{"compound": "Mg3B4", "space_group": "Immm", "method": "DFT-r2SCAN", "logarithmic mean energy of the phonons that couple [meV]": 51.6, "product of λ and the phonons' mean square energy in r2SCAN [meV²]": 1085}
{"compound": "Hf4Ti2C", "space_group": "R-3m", "method": "DFT-PBEsol", "logarithmic mean energy of the phonons that couple [meV]": 14.9, "product of λ and the phonons' mean square energy [meV²]": 182}
{"compound": "ThBeSi", "space_group": "P6_3/mmc", "method": "DFT-PBEsol", "logarithmic mean energy of the phonons that couple [meV]": 23.4, "product of λ and the phonons' mean square energy [meV²]": 114}
{"compound": "LiZr3P4", "space_group": "I4/mmm", "method": "DFT-PBEsol", "logarithmic mean energy of the phonons that couple [meV]": 22.5, "London penetration depth without defects [nm]": 56, "coherence length without defects [nm]": 5190, "product of λ and the phonons' mean square energy [meV²]": 266}
{"compound": "cubic Laves phase CuBe2", "method": "DFT-PBEsol", "logarithmic mean energy of the phonons that couple [meV]": 37.7, "product of λ and the phonons' mean square energy [meV²]": 428}
{"compound": "Pd2AlSi", "space_group": "Fm-3m", "method": "DFT-PBEsol", "logarithmic mean energy of the phonons that couple [meV]": 11.0, "London penetration depth without defects [nm]": 39, "coherence length without defects [nm]": 217, "spread of the superconducting gap over the Fermi surface [%]": 43, "product of λ and the phonons' mean square energy [meV²]": 169}
{"compound": "AlB2-type beryllium diboride", "method": "DFT-PBEsol", "logarithmic mean energy of the phonons that couple [meV]": 38.3, "London penetration depth without defects [nm]": 29, "coherence length without defects [nm]": 31, "spread of the superconducting gap over the Fermi surface [%]": 15, "product of λ and the phonons' mean square energy [meV²]": 2994}
{"compound": "SrIr2SiP", "space_group": "I4mm", "method": "DFT-PBEsol", "logarithmic mean energy of the phonons that couple [meV]": 20.0, "product of λ and the phonons' mean square energy [meV²]": 225}
{"compound": "PdH", "space_group": "P63mc", "method": "DFT-r2SCAN", "logarithmic mean energy of the phonons that couple [meV]": 22.8, "London penetration depth without defects in r2SCAN [nm]": 36, "coherence length without defects in r2SCAN [nm]": 402, "spread of the superconducting gap over the Fermi surface in r2SCAN [%]": 82, "product of λ and the phonons' mean square energy in r2SCAN [meV²]": 1821}
{"compound": "ordered Ba0.25Sr0.5Ca0.25", "space_group": "Fm-3m", "method": "DFT-PBEsol", "logarithmic mean energy of the phonons that couple [meV]": 5.2, "product of λ and the phonons' mean square energy [meV²]": 7}
{"compound": "MoTc2PH2", "space_group": "P-6m2", "method": "DFT-PBEsol", "logarithmic mean energy of the phonons that couple [meV]": 25.6, "London penetration depth without defects [nm]": 44, "coherence length without defects [nm]": 437, "spread of the superconducting gap over the Fermi surface [%]": 67, "product of λ and the phonons' mean square energy [meV²]": 679, "thermodynamic critical field at 0 K [mT]": 13}
{"compound": "LiIn", "space_group": "Pm-3m", "method": "DFT-PBEsol", "logarithmic mean energy of the phonons that couple [meV]": 8.7, "London penetration depth without defects [nm]": 31, "coherence length without defects [nm]": 574, "spread of the superconducting gap over the Fermi surface [%]": 34, "product of λ and the phonons' mean square energy [meV²]": 166}
{"compound": "ThRhP", "space_group": "I4_1md", "method": "DFT-PBEsol", "logarithmic mean energy of the phonons that couple [meV]": 10.4, "London penetration depth without defects [nm]": 85, "coherence length without defects [nm]": 53, "spread of the superconducting gap over the Fermi surface [%]": 62, "product of λ and the phonons' mean square energy [meV²]": 167}
{"compound": "LiCuH3", "space_group": "Pm-3m", "method": "DFT-PBEsol", "logarithmic mean energy of the phonons that couple [meV]": 56.2, "London penetration depth without defects [nm]": 40, "coherence length without defects [nm]": 40, "spread of the superconducting gap over the Fermi surface [%]": 21, "product of λ and the phonons' mean square energy [meV²]": 5238}
{"compound": "antiperovskite Ca3GeN", "method": "DFT-PBEsol", "logarithmic mean energy of the phonons that couple [meV]": 15.4, "London penetration depth without defects [nm]": 82, "coherence length without defects [nm]": 717, "product of λ and the phonons' mean square energy [meV²]": 197}
{"compound": "Zr4Nb5WAl2", "space_group": "Amm2", "method": "DFT-r2SCAN", "logarithmic mean energy of the phonons that couple [meV]": 13.3, "London penetration depth without defects in r2SCAN [nm]": 101, "coherence length without defects in r2SCAN [nm]": 5, "spread of the superconducting gap over the Fermi surface in r2SCAN [%]": 48, "product of λ and the phonons' mean square energy in r2SCAN [meV²]": 404}
{"compound": "ZrSiS (zirconium silicon sulfide)", "space_group": "P4/nmm", "method": "DFT-PBEsol", "logarithmic mean energy of the phonons that couple [meV]": 29.7, "product of λ and the phonons' mean square energy [meV²]": 136}
{"compound": "CuGeP2", "space_group": "P-4m2", "method": "DFT-PBEsol", "logarithmic mean energy of the phonons that couple [meV]": 13.9, "product of λ and the phonons' mean square energy [meV²]": 164}
{"compound": "Tl2PbSe3", "space_group": "I4/mmm", "method": "DFT-PBEsol", "logarithmic mean energy of the phonons that couple [meV]": 7.1, "London penetration depth without defects [nm]": 59, "coherence length without defects [nm]": 134, "spread of the superconducting gap over the Fermi surface [%]": 81, "product of λ and the phonons' mean square energy [meV²]": 68}
{"compound": "RaAcIrPt", "space_group": "P3m1", "method": "DFT-PBEsol", "logarithmic mean energy of the phonons that couple [meV]": 6.8, "product of λ and the phonons' mean square energy [meV²]": 11}
{"compound": "Hf2Nb4Ag", "space_group": "I4/mmm", "method": "DFT-PBEsol", "logarithmic mean energy of the phonons that couple [meV]": 13.2, "London penetration depth without defects [nm]": 55, "coherence length without defects [nm]": 37, "spread of the superconducting gap over the Fermi surface [%]": 48, "product of λ and the phonons' mean square energy [meV²]": 248}
{"compound": "LaY", "space_group": "P63/mmc", "method": "DFT-PBEsol", "logarithmic mean energy of the phonons that couple [meV]": 9.2, "London penetration depth without defects [nm]": 73, "coherence length without defects [nm]": 62, "spread of the superconducting gap over the Fermi surface [%]": 42, "product of λ and the phonons' mean square energy [meV²]": 87}
{"compound": "AlB2-type titanium diboride", "space_group": "P6/mmm", "method": "DFT-PBEsol", "logarithmic mean energy of the phonons that couple [meV]": 52.3, "product of λ and the phonons' mean square energy [meV²]": 513}
{"compound": "LiAuGe", "space_group": "F-43m", "method": "DFT-PBEsol", "logarithmic mean energy of the phonons that couple [meV]": 8.3, "London penetration depth without defects [nm]": 35, "coherence length without defects [nm]": 351, "spread of the superconducting gap over the Fermi surface [%]": 11, "product of λ and the phonons' mean square energy [meV²]": 164}
{"compound": "Ni5InP", "space_group": "P4/mmm", "method": "DFT-PBEsol", "logarithmic mean energy of the phonons that couple [meV]": 18.8, "product of λ and the phonons' mean square energy [meV²]": 49}
{"compound": "Tc2BH", "space_group": "P6_3/mmc", "method": "DFT-r2SCAN", "logarithmic mean energy of the phonons that couple [meV]": 35.8, "product of λ and the phonons' mean square energy in r2SCAN [meV²]": 638}
{"compound": "ZrBeB", "space_group": "Pmma", "method": "DFT-r2SCAN", "logarithmic mean energy of the phonons that couple [meV]": 34.6, "product of λ and the phonons' mean square energy in r2SCAN [meV²]": 685}
{"compound": "Li2PdAl", "space_group": "F-43m", "method": "DFT-PBEsol", "logarithmic mean energy of the phonons that couple [meV]": 18.3, "London penetration depth without defects [nm]": 31, "coherence length without defects [nm]": 7688, "product of λ and the phonons' mean square energy [meV²]": 264}
{"compound": "ScZrMoAl3", "space_group": "R-3m", "method": "DFT-PBEsol", "logarithmic mean energy of the phonons that couple [meV]": 19.1, "London penetration depth without defects [nm]": 81, "coherence length without defects [nm]": 2484, "product of λ and the phonons' mean square energy [meV²]": 169}
{"compound": "1T-titanium diselenide", "method": "DFT-PBEsol", "logarithmic mean energy of the phonons that couple [meV]": 15.1, "London penetration depth without defects [nm]": 85, "coherence length without defects [nm]": 330, "spread of the superconducting gap over the Fermi surface [%]": 113, "product of λ and the phonons' mean square energy [meV²]": 161}
{"compound": "Ca", "space_group": "P63/mmc", "method": "DFT-PBEsol", "logarithmic mean energy of the phonons that couple [meV]": 11.5, "product of λ and the phonons' mean square energy [meV²]": 33}
{"compound": "LaIr2Al", "space_group": "R-3m", "method": "DFT-PBEsol", "logarithmic mean energy of the phonons that couple [meV]": 10.5, "London penetration depth without defects [nm]": 92, "coherence length without defects [nm]": 526, "product of λ and the phonons' mean square energy [meV²]": 86}